We ran PBEsol on Na$_{3}$Li$_{2}$ReO$_{6}$ (#5) and found that its formation energy referenced to the C2/m phases of Na$_{5}$ReO$_{6}$ and Li$_{5}$ReO$_{6}$ is 27.42 meV/atom.